1. 0.781 at.% Te-substituted Si (Fd-3m, impurity density 3.9×10²⁰ cm⁻³), periodic neutral impurities, r2SCAN lattice of the undoped host, spin-orbit coupling neglected: r2SCAN (remark: the same calculation in HSE06 missed its lab check) theoretical ΔEg on doping (host-like band edges) -0.068 eV
2. Mo-doped SnO2 (P42/mnm, 6.25% of Sn sites substituted, 1.7×10²¹ cm⁻³), periodic neutral impurities, r2SCAN lattice of the undoped host, spin-orbit coupling neglected: r2SCAN (remark: the same calculation in HSE06 missed its lab check; dopant states pin the Fermi level, so the carrier count is an estimate) theoretical ΔEg on doping (host-like band edges) 0.226 eV
3. Bi-doped 3C-SiC (F-43m) with 3.7% of the Si sites substituted (1.8×10²¹ cm⁻³), periodic neutral impurities, r2SCAN lattice of the undoped host, spin-orbit coupling neglected: TASK on r2SCAN geometries (remark: the same calculation in HSE06 missed its lab check) theoretical ΔEg on doping (host-like band edges) -0.030 eV
4. In2O3 (space group Ia-3) with 6.25% of the In atoms replaced by La (1.9×10²¹ cm⁻³), dopants: neutral and periodic, site neighbors: 6 O, lattice: undoped r2SCAN, site symmetry: 2, SOC: off: HSE06 on r2SCAN geometries (remark: this method missed its lab check; another form is close in energy, and other methods may prefer it) theoretical ΔEg on doping (host-like band edges) 0.289 eV
5. heavily doped InP (F-43m) with 3.12% substitution of P by S ([S] = 6.1×10²⁰ cm⁻³), non-SOC calculation, ordered array of charge-neutral dopants, undoped r2SCAN+rVV10 cell parameters: HSE06 on r2SCAN geometries (remark: this method missed its lab check) theoretical ΔEg on doping (host-like band edges) -0.077 eV
6. 3C-SiC (F-43m) with P on 0.926% of the C sites (4.5×10²⁰ cm⁻³), periodic array of neutral dopants, at the undoped r2SCAN lattice, no spin-orbit coupling: r2SCAN (remark: the same calculation in HSE06 missed its lab check) theoretical ΔEg on doping (host-like band edges) -0.033 eV
7. R3m InGaZnO4 with 11.1% of the In atoms replaced by Ge (1.4×10²¹ cm⁻³), ordered uncharged dopants in a crystal with separate gallium and zinc layers, r2SCAN-optimized lattice of the undoped material, spin-orbit effects ignored: TASK on r2SCAN geometries (remark: the same calculation in HSE06 missed its lab check) theoretical ΔEg on doping (host-like band edges) -0.228 eV
8. heavily doped SiGe (F-43m) with 1.56% substitution of Si by Sb ([Sb] = 3.7×10²⁰ cm⁻³), periodically doped ordered alloy, neutral impurities, r2SCAN cell parameters from before doping, excluding SOC: TASK on r2SCAN geometries (remark: the same calculation in HSE06 missed its lab check) theoretical ΔEg on doping (host-like band edges) -0.021 eV